## ordered Hf0.5Zr0.5O2 (P-1), zirconium-site calcium (Ca_Zr), chemically ordered alloy
DD-RSH-CAM results
shortest Ca–O separation, defect charge -2: 2.20 Å
Ca off-site displacement, q = -2: 0.06 Å